Simulation summary

With DFT-PBE, we obtain for ordered PtGe$_{0.5}$Si$_{0.5}$ [#26] a density of electronic states g(E) within roughly 0.2 eV on either side of the Fermi level of 0.227 states/eV per atom. Calculations on Cu$_{3}$InO$_{2}$ [#166] (under 2.5 GPa pressure) with LDA (VWN) yield a density of electronic states g(E) within roughly 0.2 eV on either side of the Fermi level of 0.090 states/eV per atom. With DFT-PBE, we obtain for PVC2 [P63mc] a density of electronic states g(E) within roughly 0.2 eV on either side of the Fermi level of 0.650 states/eV per atom. With DFT-PBE, we obtain for WGa2B2 [Imm2] (-0.8% biaxial strain in the (100) plane) (remark: doubtful) a density of electronic states g(E) within roughly 0.2 eV on either side of the Fermi level of 0.066 states/eV per atom.